r2SCAN+D4 run on GeNCl (space group P4/nmm, no. 129) finished: V/N = 19 Å^3/atom
PBEsol run on HfO2: monoclinic HfO2 with 3 C, 1 F and 1 H added, and 3 O removed, in charge state +2, structure eeb7d3 finished: relative energy (starting structure = 0) = -4.68 eV
r2SCAN run on WSe2: monolayer WSe2 with 2 O and 1 H added, and 1 Se removed, structure fa8547 finished: relative energy (starting structure = 0) = -3.69 eV
The DFT code (rVV10) run on chabazite-type SiGeO4 with 10 bridging CH2 groups finished: zero-frequency dielectric constant = 3.90, energy released on binding H2O = 55.2 kJ mol⁻¹, ρ_calc = 1.99 g/cm3